Q: What does r2SCAN give for LaMg9Al2 (space group I4_1/amd)?
A: The DOS at EF is 0.52 per eV per atom.

Task: estimate the r²SCAN+rVV10 result for Dy5Bi3 (space group Pnma).
Answer: DOS at EF 0.68 per eV per atom

Task: estimate the r2SCAN result for BaMgGaSn2 (space group I-4m2).
Answer: DOS at EF 0.50 per eV per atom

Q: What does r2SCAN give for Ca2Rh3Si (space group P6_3/mmc)?
A: The DOS at EF is 0.66 per eV per atom.

Task: estimate the r2SCAN result for Au3GeSb (space group C2/m).
Answer: DOS at EF 0.30 per eV per atom

Q: What does r2SCAN give for MoIrGa (space group I4mm)?
A: The DOS at EF is 0.66 per eV per atom.

Task: estimate the r2SCAN result for Ba2Pd3InSn4 (space group P-4m2).
Answer: DOS at EF 0.42 per eV per atom

Task: estimate the r2SCAN result for SrCu2Zn9 (space group I4_1/amd).
Answer: DOS at EF 0.31 per eV per atom

Q: What does r2SCAN give for HfPS (space group Immm)?
A: The DOS at EF is 0.15 per eV per atom.

Q: What does r²SCAN+rVV10 give for Tl2PuGeTe4 (space group P2/m)?
A: The DOS at EF is 0.14 per eV per atom.

Q: What does r²SCAN+rVV10 give for Ba12RhPd5 (space group C2/m)?
A: The DOS at EF is 0.34 per eV per atom.

Q: What does r2SCAN give for RuAl3 (space group Cmcm)?
A: The DOS at EF is 0.36 per eV per atom.